Simulation summary

In experiments on MnAl6 (Cmcm), the formation enthalpy is -21.6 kcal/mol (298 K). Calculations on MnAl₆ intermetallic in Cmcm, No. 63 with r2SCAN meta-GGA yield a formation energy of -0.12 eV/atom.